{"formula": "tetragonal zircon BiVO4", "sg": "I41/amd", "case": "(110) surface, 7.7 Å film", "xc": "DFT-PBEsol", "mean distance to the nearest neighbour [Å]": 1.817, "distance between the film's outermost nuclei [Å]": 7.024, "shortest distance between two atoms [Å]": 1.674}
{"formula": "silica (SiO2)", "case": "film with its surfaces parallel to the (0001) planes, about 9 Å thick, with sulfur in place of the outermost oxygen", "xc": "DFT-PBE", "mean distance to the nearest neighbour [Å]": 1.667, "height between the outermost atoms [Å]": 10.01, "distance from a replaced site to the nearest atom of the rest of the film [Å]": 1.938}
{"formula": "InGaSSe", "sg": "R3m", "case": "sheet, 2 layers", "xc": "PBE+D3(BJ)", "mean distance to the nearest neighbour [Å]": 2.508, "height between the outermost atoms [Å]": 13.04, "mean spacing of the layers [Å]": 8.023}
{"formula": "AlBi2O6Ti (11-20)", "sg": "R-3, #148", "case": "11.1 Å slab", "xc": "DFT-PBEsol", "mean distance to the nearest neighbour [Å]": 1.936, "distance between the film's outermost nuclei [Å]": 10.64, "shortest distance between two atoms [Å]": 1.751}
{"formula": "AsCdPSn (11-20)", "sg": "R3m, #160", "case": "8.5 Å slab", "xc": "DFT-PBEsol", "mean distance to the nearest neighbour [Å]": 2.506, "distance between the film's outermost nuclei [Å]": 7.154, "shortest distance between two atoms [Å]": 2.413}
{"formula": "rutile titanium dioxide (100)", "sg": "P42/mnm, #136", "case": "7.0 Å slab", "xc": "DFT-PBE", "mean distance to the nearest neighbour [Å]": 1.881, "distance between the film's outermost nuclei [Å]": 6.528, "shortest distance between two atoms [Å]": 1.853}
{"formula": "Si2TaTi (100)", "sg": "Cmmm, #65", "case": "8.9 Å slab", "xc": "DFT-PBE", "mean distance to the nearest neighbour [Å]": 2.577, "distance between the film's outermost nuclei [Å]": 7.238, "shortest distance between two atoms [Å]": 2.535}
{"formula": "OSZn2 (110)", "sg": "P4/mmm, #123", "case": "9.5 Å slab", "xc": "DFT-PBEsol", "mean distance to the nearest neighbour [Å]": 2.177, "distance between the film's outermost nuclei [Å]": 7.851, "shortest distance between two atoms [Å]": 1.992}
{"formula": "BiI6Y", "sg": "R3, #146", "case": "nanosheet, 2 ML", "xc": "PBE+D3(BJ)", "mean distance to the nearest neighbour [Å]": 3.033, "height between the outermost atoms [Å]": 10.45, "mean spacing of the layers [Å]": 6.898}
{"formula": "antifluorite magnesium silicide (111)", "case": "14.6 Å slab", "xc": "DFT-PBEsol", "mean distance to the nearest neighbour [Å]": 2.710, "distance between the film's outermost nuclei [Å]": 12.41, "shortest distance between two atoms [Å]": 2.668}
{"formula": "Mo2Si6W (001)", "sg": "C222, #21", "case": "19.7 Å slab", "xc": "DFT-PBEsol", "mean distance to the nearest neighbour [Å]": 2.517, "distance between the film's outermost nuclei [Å]": 17.61, "shortest distance between two atoms [Å]": 2.427}
{"formula": "Ge2NiPt (010)", "sg": "Pmc21, #26", "case": "6.0 Å slab", "xc": "DFT-PBEsol", "mean distance to the nearest neighbour [Å]": 2.393, "distance between the film's outermost nuclei [Å]": 4.507, "shortest distance between two atoms [Å]": 2.378}
{"formula": "chalcopyrite CuGaSe2", "sg": "I-42d", "case": "(110) surface, 8.0 Å film", "xc": "DFT-PBE", "mean distance to the nearest neighbour [Å]": 2.394, "distance between the film's outermost nuclei [Å]": 6.749, "shortest distance between two atoms [Å]": 2.344}
{"formula": "chalcopyrite copper indium telluride (110)", "case": "8.7 Å slab", "xc": "DFT-PBEsol", "mean distance to the nearest neighbour [Å]": 2.575, "distance between the film's outermost nuclei [Å]": 7.034, "shortest distance between two atoms [Å]": 2.477}
{"formula": "trigonal tellurium (0001)", "sg": "P3221, #154", "case": "4.0 Å slab", "xc": "DFT-PBEsol", "mean distance to the nearest neighbour [Å]": 2.597, "distance between the film's outermost nuclei [Å]": 1.571, "shortest distance between two atoms [Å]": 2.597}
{"formula": "CoPt", "sg": "P2/m", "case": "(001) surface, 6.5 Å film", "xc": "DFT-PBEsol", "mean distance to the nearest neighbour [Å]": 2.546, "distance between the film's outermost nuclei [Å]": 4.373, "shortest distance between two atoms [Å]": 2.536}
{"formula": "Al3GaS2SeTe", "case": "nanosheet", "xc": "DFT-r2SCAN", "mean distance to the nearest neighbour [Å]": 2.414, "height between the outermost atoms [Å]": 4.909, "lattice constant a [Å]": 3.753, "lattice constant b [Å]": 6.479, "mean distance from Ga to its 4 nearest neighbours [Å]": 2.543, "mean distance from Al to its 4 nearest neighbours [Å]": 2.438}
{"formula": "Cl6CoSn", "sg": "R3, #146", "case": "nanosheet, number of layers: 1", "xc": "rev-vdW-DF2", "mean distance to the nearest neighbour [Å]": 2.420, "height between the outermost atoms [Å]": 2.794, "lattice constant a [Å]": 6.200}
{"formula": "BaHf2O6Sr (100)", "sg": "I-42m, #121", "case": "8.7 Å slab", "xc": "DFT-PBEsol", "mean distance to the nearest neighbour [Å]": 2.118, "distance between the film's outermost nuclei [Å]": 7.790, "shortest distance between two atoms [Å]": 1.918}
{"formula": "ScAlN2", "sg": "R-3m", "case": "(11-20) surface, 7.6 Å film", "xc": "DFT-PBE", "mean distance to the nearest neighbour [Å]": 2.046, "distance between the film's outermost nuclei [Å]": 6.302, "shortest distance between two atoms [Å]": 1.941}
{"formula": "HfPtS2Se2", "sg": "Pm, #6", "case": "nanosheet, number of layers: 1", "xc": "r²SCAN+D3(BJ)", "mean distance to the nearest neighbour [Å]": 2.470, "height between the outermost atoms [Å]": 3.205, "lattice constant a [Å]": 3.645, "lattice constant b [Å]": 6.026}
{"formula": "BaBiLi (11-20)", "sg": "P-6m2, #187", "case": "9.7 Å slab", "xc": "DFT-PBEsol", "mean distance to the nearest neighbour [Å]": 2.953, "distance between the film's outermost nuclei [Å]": 7.176, "shortest distance between two atoms [Å]": 2.651}
{"formula": "lanthanum diantimonide (LaSb2)", "sg": "Cmce, #64", "case": "(110) facet, 4.4 Å slab", "xc": "DFT-PBEsol", "mean distance to the nearest neighbour [Å]": 2.982, "distance between the film's outermost nuclei [Å]": 5.105, "shortest distance between two atoms [Å]": 2.837}
{"formula": "TaNbTe8", "sg": "P422", "case": "(100) surface, 13.0 Å film", "xc": "DFT-PBEsol", "mean distance to the nearest neighbour [Å]": 2.865, "distance between the film's outermost nuclei [Å]": 10.71, "shortest distance between two atoms [Å]": 2.841}
{"formula": "AgAu", "case": "film with its surfaces parallel to the (11-20) planes, t_film ≈ 9 Å, surface ∥ parent {110}_cubic, outermost Ag → Cd", "xc": "DFT-PBE", "mean distance to the nearest neighbour [Å]": 2.851, "height between the outermost atoms [Å]": 7.513, "distance from a replaced site to the nearest atom of the rest of the film [Å]": 2.908}
{"formula": "Al2N3Ru (010)", "sg": "Pmmn, #59", "case": "6.2 Å slab", "xc": "DFT-PBEsol", "mean distance to the nearest neighbour [Å]": 2.014, "distance between the film's outermost nuclei [Å]": 4.240, "shortest distance between two atoms [Å]": 1.955}
{"formula": "ordered AlAs0.5Sb0.5 (010)", "sg": "Cm, #8", "case": "10.6 Å slab", "xc": "DFT-PBEsol", "mean distance to the nearest neighbour [Å]": 2.639, "distance between the film's outermost nuclei [Å]": 8.621, "shortest distance between two atoms [Å]": 2.536}
{"formula": "CMoTi (11-20)", "sg": "P3m1, #156", "case": "7.5 Å slab", "xc": "DFT-PBEsol", "mean distance to the nearest neighbour [Å]": 2.042, "distance between the film's outermost nuclei [Å]": 5.919, "shortest distance between two atoms [Å]": 1.982}
{"formula": "PtSn2Zn (11-20)", "sg": "P-3m1, #164", "case": "8.8 Å slab", "xc": "DFT-PBE", "mean distance to the nearest neighbour [Å]": 2.678, "distance between the film's outermost nuclei [Å]": 6.867, "shortest distance between two atoms [Å]": 2.618}
{"formula": "HfNb3S8", "sg": "P-3m1, #164", "case": "nanosheet, 2 ML", "xc": "PBE+D3(BJ)", "mean distance to the nearest neighbour [Å]": 2.479, "height between the outermost atoms [Å]": 8.843, "mean spacing of the layers [Å]": 5.766}
{"formula": "tetragonal tungsten disilicide (001)", "sg": "I4/mmm, #139", "case": "15.6 Å slab", "xc": "DFT-PBEsol", "mean distance to the nearest neighbour [Å]": 2.565, "distance between the film's outermost nuclei [Å]": 14.19, "shortest distance between two atoms [Å]": 2.529}
{"formula": "titanium monoselenide (TiSe)", "case": "film with its surfaces parallel to the (100) planes, about 10 Å thick, with boron in place of the outermost selenium", "xc": "DFT-PBEsol", "mean distance to the nearest neighbour [Å]": 2.279, "height between the outermost atoms [Å]": 8.332, "distance from a replaced site to the nearest atom of the rest of the film [Å]": 2.017}